Relaxed structures from a DFT study of As on Si's site at the C core of the Lomer edge dislocation in SiC (F-43m)

They can include metastable forms and reference structures, such as a clean host or a free molecule. Learned potentials proposed many of the starting structures, and made any amorphous part.

The defect in the dipole's cell (AsC280Si279, charge -1), relaxed in r2SCAN:
560
Lattice="15.3561 -15.482 -1.5404 15.3562 15.482 1.5401 0 0 12.3218" pbc="T T T"
Si 15.329 -13.816 0
C 16.98 -12.721 0
C 13.93 -12.648 -0.001
Si 15.749 -9.397 -0.001
Si 18.829 -9.438 0
Si 12.736 -9.326 -0.001
Si 9.727 -9.218 -0.002
C 14.273 -8.269 -0.001
C 17.312 -8.304 0
C 20.431 -8.348 0.001
C 8.187 -8.203 -0.001
C 11.267 -8.215 -0.001
Si 6.651 -5.168 -0.001
Si 9.723 -5.168 -0.001
Si 12.728 -5.077 -0.001
Si 15.72 -4.992 -0.002
Si 18.809 -4.945 0.001
Si 21.956 -4.869 0.012
Si 25.144 -4.881 0.008
C 8.187 -4.18 -0.001
C 5.183 -4.062 -0.001
C 11.191 -4.062 -0.001
C 14.151 -3.909 0
C 17.194 -3.861 0
C 20.316 -3.789 0.005
C 26.783 -3.797 0
C 23.57 -3.734 -0.026
Si 7.039 -1.041 -0.001
Si 9.335 -1.041 -0.001
Si 4.188 -0.676 0
Si 12.186 -0.675 0
Si 1.146 -0.58 0
Si 15.227 -0.578 0
Si 18.316 -0.503 0.002
Si 28.767 -0.511 0.001
Si 25.616 -0.35 -0.004
Si 21.449 -0.336 0.002
C 15.091 -14.9 1.541
Si 14.08 -11.563 1.541
Si 17.13 -11.628 1.541
C 18.764 -10.557 1.541
C 15.668 -10.488 1.54
C 12.677 -10.381 1.539
Si 8.187 -7.192 1.539
Si 11.269 -7.194 1.539
Si 14.282 -7.2 1.54
Si 17.321 -7.191 1.54
Si 20.431 -7.197 1.541
Si 23.547 -7.201 1.542
C 6.642 -6.182 1.539
C 9.732 -6.182 1.539
C 12.772 -6.124 1.539
C 15.779 -6.086 1.54
C 18.858 -6.075 1.54
C 21.986 -6.035 1.542
Si 8.187 -3.178 1.54
Si 5.259 -3.02 1.54
Si 11.115 -3.02 1.54
Si 14.014 -2.823 1.539
Si 17.038 -2.756 1.541
Si 26.949 -2.666 1.538
Si 20.137 -2.639 1.536
C 6.775 -2.05 1.54
C 9.598 -2.05 1.54
C 3.946 -1.758 1.54
C 12.425 -1.758 1.54
C 15.419 -1.665 1.539
C 18.455 -1.607 1.543
C 28.618 -1.609 1.542
C 25.627 -1.407 1.531
C 21.378 -1.328 1.525
Si 6.242 1.439 1.54
Si 10.133 1.439 1.54
Si 3.059 1.602 1.54
Si 13.314 1.602 1.54
Si 16.399 1.668 1.539
Si 19.409 1.766 1.537
Si 27.667 1.763 1.538
Si 22.251 2.069 1.537
Si 24.829 2.068 1.537
C 8.185 2.413 1.541
C 4.787 2.659 1.541
C 11.585 2.659 1.54
C 14.747 2.763 1.539
C 17.795 2.838 1.539
C 20.694 3.039 1.538
C 26.387 3.037 1.538
C 23.542 3.31 1.538
Si 6.623 5.953 1.541
Si 9.753 5.952 1.541
Si 12.902 6.041 1.54
Si 15.981 6.084 1.539
Si 18.993 6.155 1.539
Si 22.002 6.264 1.539
C 8.188 7.117 1.542
C 11.302 7.13 1.54
C 14.419 7.177 1.539
C 17.456 7.213 1.539
C 20.462 7.268 1.539
Si 19.003 10.404 1.539
Si 12.929 10.529 1.538
Si 16.012 10.488 1.539
C 14.539 11.619 1.541
C 17.58 11.573 1.54
As 23.612 -2.441 1.579
Si 15.326 -13.816 3.081
C 16.978 -12.721 3.081
C 13.928 -12.648 3.083
Si 15.748 -9.397 3.081
Si 18.829 -9.438 3.081
Si 12.735 -9.326 3.079
Si 9.727 -9.218 3.079
C 14.273 -8.269 3.08
C 17.312 -8.304 3.081
C 20.431 -8.348 3.082
C 8.187 -8.203 3.079
C 11.267 -8.215 3.08
Si 6.651 -5.168 3.08
Si 9.723 -5.168 3.08
Si 12.728 -5.077 3.08
Si 15.721 -4.992 3.082
Si 18.81 -4.945 3.079
Si 21.961 -4.882 3.079
Si 25.145 -4.896 3.085
C 8.187 -4.18 3.08
C 5.184 -4.062 3.08
C 11.191 -4.062 3.08
C 14.152 -3.909 3.08
C 17.195 -3.863 3.081
C 20.32 -3.79 3.073
C 23.575 -3.776 3.135
C 26.781 -3.798 3.079
Si 7.039 -1.041 3.08
Si 9.335 -1.041 3.08
Si 4.188 -0.676 3.08
Si 12.186 -0.675 3.08
Si 1.145 -0.58 3.08
Si 15.227 -0.578 3.079
Si 18.314 -0.505 3.079
Si 28.768 -0.512 3.08
Si 25.613 -0.351 3.077
Si 21.452 -0.338 3.065
C 5.905 0.38 3.081
C 10.469 0.379 3.08
C 2.813 0.519 3.081
C 13.559 0.52 3.081
C 16.635 0.586 3.08
C 19.704 0.704 3.099
C 27.368 0.689 3.089
C 22.711 1.047 3.071
C 24.367 1.041 3.071
Si 8.187 3.584 3.081
Si 4.912 3.766 3.081
Si 11.462 3.766 3.081
Si 14.6 3.854 3.08
Si 17.647 3.92 3.081
Si 20.605 4.089 3.078
Si 26.477 4.089 3.078
Si 23.542 4.273 3.077
C 6.598 4.789 3.082
C 9.776 4.788 3.082
C 12.966 4.924 3.081
C 16.06 4.995 3.08
C 19.051 5.103 3.079
C 22.012 5.26 3.079
C 25.072 5.259 3.079
Si 11.304 8.278 3.081
Si 14.412 8.287 3.081
Si 17.449 8.28 3.079
Si 20.461 8.287 3.079
C 9.756 9.441 3.082
C 12.876 9.404 3.081
C 15.953 9.396 3.08
C 18.959 9.358 3.08
Si 14.69 12.722 3.082
Si 17.714 12.658 3.08
C 16.306 13.815 3.08
C 15.076 -14.905 4.62
Si 14.079 -11.564 4.622
Si 17.128 -11.629 4.621
C 18.763 -10.557 4.622
C 15.668 -10.488 4.622
C 12.676 -10.38 4.62
Si 8.187 -7.191 4.62
Si 11.269 -7.194 4.62
Si 14.283 -7.2 4.621
Si 17.322 -7.191 4.621
Si 20.432 -7.198 4.624
Si 23.547 -7.2 4.623
C 6.642 -6.182 4.62
C 9.732 -6.182 4.62
C 12.772 -6.123 4.62
C 15.78 -6.086 4.622
C 18.859 -6.074 4.621
C 21.982 -6.033 4.626
Si 8.187 -3.177 4.62
Si 5.254 -3.019 4.62
Si 11.121 -3.019 4.62
Si 14.034 -2.822 4.62
Si 17.086 -2.758 4.618
Si 20.248 -2.667 4.61
Si 26.846 -2.672 4.614
Si 23.544 -2.536 4.614
C 6.773 -2.05 4.62
C 9.602 -2.05 4.62
C 3.936 -1.758 4.62
C 12.438 -1.758 4.62
C 15.453 -1.668 4.619
C 18.544 -1.609 4.617
C 28.544 -1.611 4.618
C 21.757 -1.482 4.6
C 25.334 -1.485 4.607
Si 6.241 1.439 4.621
Si 10.135 1.438 4.621
Si 3.057 1.601 4.621
Si 13.318 1.601 4.621
Si 16.403 1.667 4.621
Si 19.412 1.768 4.625
Si 27.665 1.763 4.623
Si 22.249 2.068 4.61
Si 24.831 2.067 4.611
C 8.186 2.413 4.622
C 4.786 2.659 4.621
C 11.587 2.659 4.621
C 14.751 2.762 4.621
C 17.796 2.841 4.625
C 20.696 3.041 4.62
C 26.386 3.038 4.618
C 23.542 3.306 4.615
Si 6.623 5.954 4.622
Si 9.753 5.952 4.622
Si 12.903 6.041 4.622
Si 15.982 6.084 4.621
Si 18.994 6.156 4.62
Si 22.002 6.264 4.619
C 8.188 7.117 4.623
C 11.303 7.13 4.623
C 14.419 7.177 4.621
C 17.457 7.213 4.62
C 20.463 7.268 4.62
Si 19.004 10.404 4.62
Si 12.929 10.529 4.624
Si 16.012 10.488 4.621
C 14.539 11.618 4.621
C 17.58 11.573 4.62
Si 21.545 -0.372 6.149
Si 15.319 -13.82 6.16
C 13.921 -12.653 6.16
C 16.974 -12.723 6.161
Si 15.749 -9.396 6.161
Si 18.83 -9.438 6.162
Si 12.735 -9.326 6.16
Si 9.726 -9.219 6.16
C 14.273 -8.269 6.161
C 17.313 -8.303 6.161
C 20.431 -8.35 6.163
C 8.187 -8.203 6.16
C 11.267 -8.215 6.16
Si 6.65 -5.167 6.16
Si 9.725 -5.166 6.16
Si 12.732 -5.075 6.16
Si 15.727 -4.989 6.16
Si 18.817 -4.945 6.16
Si 21.962 -4.873 6.161
Si 25.126 -4.878 6.162
C 8.187 -4.18 6.16
C 5.181 -4.062 6.16
C 11.194 -4.062 6.16
C 14.158 -3.908 6.16
C 17.208 -3.86 6.16
C 20.332 -3.789 6.159
C 26.756 -3.791 6.161
C 23.544 -3.689 6.163
Si 7.039 -1.04 6.161
Si 9.336 -1.04 6.16
Si 4.182 -0.677 6.161
Si 12.194 -0.677 6.16
Si 1.132 -0.583 6.16
Si 15.244 -0.581 6.159
Si 18.348 -0.515 6.158
Si 28.739 -0.517 6.159
Si 25.54 -0.373 6.154
C 5.902 0.379 6.161
C 10.473 0.378 6.161
C 2.806 0.517 6.161
C 13.569 0.517 6.16
C 16.656 0.578 6.159
C 19.752 0.673 6.158
C 27.335 0.671 6.159
C 22.723 1.059 6.157
C 24.362 1.057 6.157
Si 8.187 3.583 6.162
Si 4.911 3.766 6.162
Si 11.464 3.765 6.162
Si 14.602 3.853 6.162
Si 17.648 3.921 6.162
Si 20.607 4.091 6.159
Si 26.477 4.09 6.158
Si 23.542 4.272 6.156
C 6.597 4.789 6.162
C 9.777 4.788 6.162
C 12.968 4.923 6.162
C 16.061 4.996 6.162
C 19.053 5.104 6.16
C 22.014 5.26 6.159
C 25.072 5.259 6.159
Si 11.304 8.275 6.168
Si 14.41 8.287 6.162
Si 17.448 8.281 6.161
Si 20.461 8.288 6.16
C 9.76 9.437 6.17
C 12.875 9.404 6.163
C 15.951 9.396 6.162
C 18.958 9.359 6.161
Si 14.647 12.722 6.159
Si 17.698 12.659 6.16
C 16.279 13.813 6.16
C 15.076 -14.905 7.701
Si 14.079 -11.564 7.698
Si 17.128 -11.629 7.701
C 18.763 -10.558 7.702
C 15.668 -10.488 7.699
C 12.676 -10.381 7.7
Si 8.187 -7.191 7.7
Si 11.27 -7.194 7.7
Si 14.285 -7.199 7.7
Si 17.324 -7.191 7.701
Si 20.435 -7.197 7.703
Si 23.544 -7.199 7.704
C 6.642 -6.181 7.7
C 9.733 -6.182 7.7
C 12.774 -6.123 7.7
C 15.783 -6.084 7.701
C 18.864 -6.073 7.701
C 21.987 -6.029 7.705
Si 8.187 -3.177 7.7
Si 5.252 -3.019 7.701
Si 11.123 -3.019 7.701
Si 14.037 -2.822 7.701
Si 17.092 -2.758 7.701
Si 20.25 -2.666 7.701
Si 26.835 -2.668 7.701
Si 23.541 -2.537 7.704
C 6.772 -2.05 7.701
C 9.602 -2.05 7.701
C 3.934 -1.759 7.701
C 12.441 -1.759 7.701
C 15.458 -1.67 7.7
C 18.552 -1.611 7.701
C 28.536 -1.612 7.701
C 21.765 -1.481 7.698
C 25.322 -1.483 7.7
Si 6.239 1.438 7.701
Si 10.138 1.437 7.701
Si 3.053 1.6 7.701
Si 13.323 1.6 7.701
Si 16.413 1.662 7.7
Si 19.433 1.753 7.699
Si 27.653 1.753 7.7
Si 22.251 2.073 7.698
Si 24.831 2.073 7.699
C 8.186 2.413 7.702
C 4.784 2.658 7.702
C 11.59 2.658 7.701
C 14.757 2.759 7.7
C 17.809 2.832 7.699
C 20.699 3.041 7.699
C 26.386 3.04 7.699
C 23.542 3.311 7.699
Si 6.623 5.953 7.703
Si 9.753 5.951 7.703
Si 12.902 6.04 7.703
Si 15.98 6.086 7.701
Si 18.994 6.157 7.7
Si 22.003 6.264 7.7
C 8.188 7.116 7.704
C 11.303 7.127 7.706
C 14.418 7.178 7.702
C 17.456 7.214 7.701
C 20.463 7.268 7.7
Si 19 10.406 7.7
Si 12.915 10.533 7.7
Si 16.004 10.491 7.701
C 14.524 11.621 7.701
C 17.573 11.574 7.701
Si 15.326 -13.816 9.24
C 16.978 -12.722 9.24
C 13.929 -12.647 9.236
Si 15.749 -9.397 9.24
Si 18.83 -9.438 9.242
Si 12.736 -9.326 9.24
Si 9.727 -9.218 9.24
C 14.274 -8.269 9.24
C 17.313 -8.304 9.241
C 20.432 -8.348 9.243
C 8.187 -8.203 9.24
C 11.268 -8.215 9.24
Si 6.65 -5.167 9.24
Si 9.725 -5.166 9.24
Si 12.732 -5.075 9.24
Si 15.728 -4.989 9.241
Si 18.817 -4.944 9.242
Si 21.963 -4.87 9.247
Si 25.123 -4.874 9.247
C 8.187 -4.18 9.241
C 5.181 -4.062 9.241
C 11.194 -4.062 9.241
C 14.158 -3.908 9.241
C 17.208 -3.86 9.242
C 20.332 -3.787 9.243
C 26.755 -3.79 9.243
C 23.544 -3.686 9.249
Si 7.039 -1.04 9.241
Si 9.336 -1.04 9.241
Si 4.182 -0.677 9.241
Si 12.194 -0.677 9.241
Si 1.132 -0.583 9.241
Si 15.244 -0.581 9.241
Si 18.347 -0.514 9.243
Si 28.74 -0.517 9.242
Si 21.542 -0.369 9.245
Si 25.541 -0.371 9.244
C 5.902 0.379 9.241
C 10.473 0.378 9.241
C 2.806 0.517 9.241
C 13.569 0.517 9.241
C 16.656 0.578 9.241
C 19.75 0.675 9.238
C 27.336 0.672 9.24
C 22.723 1.06 9.24
C 24.362 1.058 9.24
Si 8.187 3.583 9.242
Si 4.911 3.766 9.242
Si 11.464 3.765 9.241
Si 14.602 3.852 9.24
Si 17.648 3.921 9.236
Si 20.607 4.091 9.24
Si 26.477 4.09 9.24
Si 23.542 4.272 9.241
C 6.598 4.789 9.243
C 9.776 4.787 9.242
C 12.968 4.922 9.242
C 16.061 4.996 9.238
C 19.052 5.104 9.239
C 22.014 5.26 9.24
C 25.072 5.259 9.24
Si 11.296 8.281 9.243
Si 14.407 8.289 9.241
Si 17.446 8.282 9.24
Si 20.46 8.288 9.24
C 12.867 9.408 9.242
C 15.947 9.398 9.241
C 18.956 9.359 9.241
C 9.744 9.451 9.245
Si 14.64 12.722 9.241
Si 17.695 12.659 9.241
C 16.273 13.812 9.241
C 15.091 -14.9 10.78
Si 14.08 -11.563 10.779
Si 17.13 -11.628 10.781
C 18.764 -10.557 10.782
C 15.669 -10.488 10.78
C 12.677 -10.381 10.78
Si 8.187 -7.191 10.78
Si 11.269 -7.194 10.78
Si 14.283 -7.2 10.78
Si 17.322 -7.192 10.781
Si 20.433 -7.196 10.783
Si 23.546 -7.197 10.785
C 6.642 -6.182 10.78
C 9.732 -6.182 10.78
C 12.772 -6.124 10.78
C 15.78 -6.086 10.78
C 18.859 -6.074 10.781
C 21.985 -6.026 10.786
Si 8.187 -3.177 10.781
Si 5.254 -3.019 10.781
Si 11.121 -3.019 10.781
Si 14.034 -2.822 10.782
Si 17.085 -2.757 10.784
Si 20.247 -2.664 10.791
Si 26.846 -2.669 10.788
Si 23.542 -2.524 10.792
C 6.772 -2.05 10.781
C 9.602 -2.05 10.781
C 3.936 -1.758 10.782
C 12.438 -1.758 10.781
C 15.452 -1.668 10.782
C 18.543 -1.607 10.785
C 28.545 -1.61 10.784
C 21.754 -1.476 10.792
C 25.335 -1.481 10.789
Si 6.241 1.439 10.781
Si 10.135 1.438 10.781
Si 3.057 1.601 10.781
Si 13.318 1.601 10.781
Si 16.403 1.667 10.779
Si 19.41 1.771 10.772
Si 27.666 1.765 10.776
Si 22.248 2.069 10.786
Si 24.831 2.068 10.786
C 8.186 2.413 10.782
C 4.786 2.659 10.782
C 11.587 2.659 10.781
C 14.751 2.761 10.78
C 17.795 2.843 10.772
C 20.696 3.042 10.778
C 26.386 3.039 10.78
C 23.542 3.307 10.782
Si 6.623 5.954 10.783
Si 9.752 5.952 10.782
Si 12.902 6.041 10.781
Si 15.981 6.084 10.779
Si 18.993 6.156 10.78
Si 22.002 6.264 10.78
C 8.187 7.118 10.784
C 11.301 7.13 10.781
C 14.418 7.177 10.78
C 17.456 7.213 10.78
C 20.462 7.268 10.78
Si 19 10.406 10.781
Si 12.915 10.534 10.783
Si 16.004 10.491 10.781
C 14.523 11.621 10.782
C 17.572 11.574 10.781
C 5.905 0.379 12.322
C 10.469 0.379 12.322
C 2.813 0.519 12.321
C 13.559 0.52 12.32
C 16.635 0.585 12.321
C 19.701 0.71 12.296
C 27.37 0.692 12.309
C 22.71 1.048 12.324
C 24.368 1.042 12.326
Si 8.187 3.583 12.322
Si 4.912 3.766 12.322
Si 11.462 3.765 12.321
Si 14.599 3.854 12.32
Si 17.647 3.92 12.318
Si 20.605 4.089 12.32
Si 26.478 4.089 12.32
Si 23.542 4.274 12.321
C 6.598 4.789 12.323
C 9.776 4.788 12.322
C 12.966 4.924 12.321
C 16.059 4.995 12.32
C 19.051 5.103 12.32
C 22.012 5.26 12.32
C 25.072 5.26 12.32
Si 11.302 8.279 12.321
Si 14.41 8.287 12.32
Si 17.448 8.281 12.32
Si 20.461 8.287 12.32
C 9.754 9.446 12.324
C 12.874 9.404 12.32
C 15.951 9.396 12.32
C 18.958 9.359 12.32
Si 14.647 12.722 12.323
Si 17.698 12.659 12.322
C 16.279 13.813 12.322
